HoB6 (Pm-3m): calculated and measured properties

### C11
| source | value | notes |
|---|---|---|
| measured | 470 GPa | single crystal, 200 K, ultrasonic |
| r2SCAN | 485 GPa | calculated |

### Density
| source | value | notes |
|---|---|---|
| measured | 5.52 g/cm³ | - |
| measured | 5.56 g/cm³ | cubic |
| measured | 5.551 g/cm³ | X-ray density |
| r2SCAN | 5.63 g/cm³ | calculated |

### C44
| source | value | notes |
|---|---|---|
| measured | 31 GPa | single crystal, 200 K, ultrasonic |
| r2SCAN | 34.1 GPa | calculated |